DFT (PBEsol) gives Lu substituting for Th in ThBiSe [P4/nmm] (1 in 8) (remark: doubtful) a substitution energy of 0.10 eV. DFT (LDA) predicts that BiHfSrSb₅ [P4/mmm, #123] has an atomic volume of 26.5 Å3/atom.